- α-cristobalite SiO2(101) with 4.9 single silanols per nm², reaction Si-O-H* + SiCl4 → Si-O-SiCl3* + HCl (next cycle's ligand exchange; following O-H* + SiCl4 → O-SiCl3* + HCl and then O-SiCl3* + H2O → O-SiCl2(OH)* + HCl and then O-SiCl2(OH)* + H2O → O-SiCl(OH)2* + HCl and then O-SiCl(OH)2* + H2O → O-Si(OH)3* + HCl; the grafted Si is bonded to one O of the surface), 1.63 nm² cell: transition-state theory on r2SCAN+rVV10 (remark: this method missed its lab check on barriers; a higher saddle may lie on the way) log10 of the first-order rate constant in s⁻¹ for barrier crossing from the adsorbed state at 300 °C 5.1, log10 of the first-order rate constant in s⁻¹ for barrier crossing from the adsorbed state at 400 °C 6.1
- hydroxylated α-Al2O3(0001) surface with 15.3 nm⁻² of bridging OH, reaction O-H* + P(NMe2)3 → O-P(NMe2)2* + HNMe2 (first ligand exchange), 1.37 nm² supercell: transition-state theory on r2SCAN+rVV10 (remark: this method missed its lab check on barriers; a lower path may exist) log10 of the first-order rate constant in s⁻¹ for barrier crossing from the adsorbed state at 100 °C -18.1, log10 of the first-order rate constant in s⁻¹ for barrier crossing from the adsorbed state at 200 °C -11.7, log10 of the first-order rate constant in s⁻¹ for barrier crossing from the adsorbed state at 300 °C -7.5, log10 of the first-order rate constant in s⁻¹ for barrier crossing from the adsorbed state at 400 °C -4.6
- H-terminated Ge(111) (one H per surface Ge atom), etch step (*Ge)Si(OH)3 + HF(g) + H2O(g) → *GeH + H2O(g) + SiF(OH)3(g) (HF breaking the last Si-Ge back bond, with H2O as the proton's relay), 1.25 nm² surface cell: transition-state theory on r2SCAN+rVV10 (remark: this method missed its lab check on barriers) base-10 logarithm of the first-order rate constant in s⁻¹ for reaction of the adsorbed reactant at 25 °C -7.1, base-10 logarithm of the first-order rate constant in s⁻¹ for reaction of the adsorbed reactant at 250 °C 0.5, base-10 logarithm of the first-order rate constant in s⁻¹ for reaction of the adsorbed reactant at 600 °C 4.5
- β-phase Si3N4 (0001) surface functionalized with NH2 at 6.0 groups/nm² and NH at 6.0 groups/nm², etch step (*N)2(*NH)SnF + HF(g) + H2O(g) → (*N)2SnF2···*NH2 + H2O(g) (HF adding across the Sn-N back bond (to *NH), with H2O as the proton's relay; Sn in place of the reacting Si atom), 1.50 nm² surface cell: transition-state theory on r2SCAN+rVV10 (remark: this method missed its lab check on barriers; a lower path may exist) base-10 logarithm of the first-order rate constant in s⁻¹ for reaction of the adsorbed reactant at 25 °C -3.3, base-10 logarithm of the first-order rate constant in s⁻¹ for reaction of the adsorbed reactant at 250 °C 3.2, base-10 logarithm of the first-order rate constant in s⁻¹ for reaction of the adsorbed reactant at 600 °C 6.7
- H:Si(100)-2×1 with both atoms of every dimer singly terminated, reaction Si-H* + WCl5 → Si-WCl4* + HCl (ligand exchange on a hydrogen-ended surface), 1.18 nm² supercell: transition-state theory on HSE06-D3(BJ)//r2SCAN+rVV10 (remark: not checked against measurements) log10 of the first-order rate constant in s⁻¹ for barrier crossing from the adsorbed state at 400 °C 6.0
- Si0.5Ge0.5(100)-(2×1), with one H on each dimer atom, etch step (*Si)GeF3 + HF(g) + H2O(g) → *SiH + GeF4(g) + H2O(g) (HF breaking the last Ge-Si back bond, with H2O as the proton's relay; once the site has reacted with 2 HF), at the Ge that starts bonded to F at 1.73, F at 1.75, F at 1.75 and Si at 2.39 Å, whose 2.39 Å bond breaks, 1.22 nm² cell: transition-state theory on HSE06-D3(BJ)//r2SCAN+rVV10 (remark: r2SCAN+rVV10 missed its lab check on barriers; a lower path may exist; one random arrangement of the alloy) base-10 logarithm of the first-order rate constant in s⁻¹ for reaction of the adsorbed reactant at 25 °C -30.1, base-10 logarithm of the first-order rate constant in s⁻¹ for reaction of the adsorbed reactant at 250 °C -12.6, base-10 logarithm of the first-order rate constant in s⁻¹ for reaction of the adsorbed reactant at 600 °C -3.3
- hydroxylated monoclinic HfO2(-111), with 2.3 terminal OH and 2.3 bridging OH per nm², reaction O-H* + BCl3 → O-BCl2* + HCl (first ligand exchange), 1.31 nm² cell: transition-state theory on RPBE//r2SCAN+rVV10 (remark: r2SCAN+rVV10 missed its lab check on barriers; a higher saddle may lie on the way; other bonds change too; the saddle may be that of another motion; this method's largest rise lies between other states) log10 of the first-order rate constant in s⁻¹ for barrier crossing from the adsorbed state at 100 °C 10.2, log10 of the first-order rate constant in s⁻¹ for barrier crossing from the adsorbed state at 200 °C 11.1, log10 of the first-order rate constant in s⁻¹ for barrier crossing from the adsorbed state at 300 °C 11.7, log10 of the first-order rate constant in s⁻¹ for barrier crossing from the adsorbed state at 400 °C 12.1